- CuPd2In3 (P-3m1): SevenNet-0 (machine-learned potential) lowest q = 0 optical phonon frequency ν$_{opt}$ (minus sign if imaginary) 38.82 1/cm